Computed values

Sc3Rh5Pd2P2 (space group I4/mmm) / r2SCAN / mean interband ε2 from 800 to 2500 nm: 30
Pr$_{2}$Mo$_{2}$C$_{3}$ (space group P2$_{1}$/c, #14) / r2SCAN / absorption of a small sphere in water (400 to 700 nm): 14 μm²/μm³ / absorption of a small sphere in water (700 to 1350 nm): 5.7 μm²/μm³